Formula	Space group	Case	Method	Remark	Electronic DOS in a window of about ±0.4 eV centered on the Fermi energy [states/eV per atom]
Au₄Ag₂Li₂Cd	C2/m	-	optPBE-vdW	-	0.264
Ta2Ru3IrAl2	P4mm	neutral Ta-on-Al antisite (next to 8 Ru), 32-atom cell	HSE06	-	0.452
Ag3CuIn8	P422	-	r²SCAN+SOC	-	0.359
La₃YPt₈	Cm	lanthanum-site barium (Ba_La) (next to 4 La and 12 Pt), 1 in 9	PBEsol	doubtful: the average over energy may be far from the value at the Fermi level itself, and can even change the other way	0.494